DFT results

HSE06 hybrid DFT run on α-Al2O3 (R-3c), C on Al's site next to Ca on Al's site, charge -3, spin 1/2, about C1 symmetry, nucleus: Al with 6 O at 1.81 to 2.04 Å, 2.78 Å from the atom with the most spin finished: ²⁷Al quadrupolar coupling constant = -3.31 MHz, asymmetry parameter η = 0.77, local spin population from Voronoi analysis = 0.011 electrons, s-orbital spin population in the atom's PAW sphere = 0.004 electrons, p contribution to the site's PAW-sphere spin magnetisation = 0.006 electrons, d-orbital spin population in the atom's PAW sphere = 0.002 electrons
DD-PBE0 on HSE06 geometries run on aluminium nitride (AlN), lithium-for-aluminum substitution (LiAl), charge +1, spin 3/2, about C3v symmetry, nucleus: Al with 4 N at 1.87 to 1.92 Å, 1.92 Å from the atom with the most spin, mean of 3 alike finished: ²⁷Al quadrupolar coupling constant = 6.62 MHz, local spin population from Voronoi analysis = 0.001 electrons